Calculations on a (100)-oriented surface of zircon-type yttrium arsenate (space group I41/amd, No. 141) (O termination above YAsO2, from the bulk band edges) with hybrid DFT (HSE06) yield a valence band maximum below the vacuum level of 9.05 eV.

Calculations on a (10-14)-oriented surface of rhombohedral LiRhF6 (space group R-3, No. 148) (F termination above F, from the bulk band edges) with hybrid DFT (HSE06) yield a valence band maximum below the vacuum level of 10.60 eV.

Calculations on a (001)-oriented surface of monoclinic CuAuSeS3 (space group P21/m, No. 11) (S termination above Cu, from the bulk band edges) with hybrid DFT (HSE06) yield a valence band maximum below the vacuum level of 5.69 eV.

Calculations on a (010)-oriented surface of monoclinic Sr2Zn2As3 (space group C2/m, No. 12) (Sr2Zn2As3 termination above Sr2Zn2As3, from the bulk band edges) with hybrid DFT (HSE06) yield a valence band maximum below the vacuum level of 3.44 eV.